First-principles data

Within HSE06 on r2SCAN geometries, InGaZnO4 (R3m) with Sb on 11.1% of the Ga sites (1.4×10²¹ cm⁻³) (crystal with Ga and Zn in separate layers, periodic array of neutral dopants, at the undoped r2SCAN lattice, site symmetry m, no spin-orbit coupling) (remark: not checked against measurements; another form is close in energy, and other methods may prefer it) is found to have a calculated mean energy of the Sb s level in the gap (above the valence band edge) of 2.24 eV, a calculated bottom of the Sb s level in the gap (above the valence band edge) of 2.15 eV, a calculated top of the Sb s level in the gap (above the valence band edge) of 2.33 eV, a filling of the Sb s level in the gap of 100 % and a share on Sb of the Sb s level in the gap of 32 %.